{"compound": "MgC20N2F28", "space_group": "P-1", "method": "r2SCAN+rVV10", "lattice energy [kJ/mol]": 193.8, "lattice energy without the dispersion term [kJ/mol]": 48.8}